First-principles data

PET-OMat-S (machine-learned potential) predicts that CoPt7Si8 in Pm (remark: without LO-TO splitting) has a maximum zone-center phonon frequency (no LO-TO splitting) of 427 cm⁻¹.